{"formula": "InN (space group P6_3mc) doped with 8.9×10²⁰ cm⁻³ of C replacing 2.78% of the In atoms", "case": "periodic array of neutral dopants, at the undoped r2SCAN lattice, site symmetry m", "xc": "r2SCAN meta-GGA", "remark": "not checked against measurements", "mean nearest-neighbor distance of C [Å]": 1.830, "shortest nearest-neighbor distance of C [Å]": 1.409, "longest nearest-neighbor distance of C [Å]": 3.082, "displacement of C from the lattice site [Å]": 0.69, "mean nearest-neighbor distance of the replaced atom in the undoped host [Å]": 2.163, "mean linear lattice strain if the cell were freed [%]": -0.344}
{"formula": "AlSb:C (F-43m, N_C = 5.4×10²⁰ cm⁻³, 3.12% of Al sites)", "case": "neutral impurity centers of point symmetry -43m, periodically repeated, lattice vectors from the r2SCAN+rVV10 pristine crystal", "xc": "r2SCAN meta-GGA", "remark": "not checked against measurements", "mean nearest-neighbor distance of C [Å]": 2.354, "displacement of C from the lattice site [Å]": 0.00, "mean nearest-neighbor distance of the replaced atom in the undoped host [Å]": 2.667}